With r2SCAN+D3(BJ), we obtain for the AgInSe₂(11-20) surface (R3m, No. 160) (6.5 Å thin film) a calculated smallest direct gap of 1.002 eV. In the lab, bulk AgInSe2 (chalcopyrite, I-42d) shows a band gap of 1.24 eV (300 K).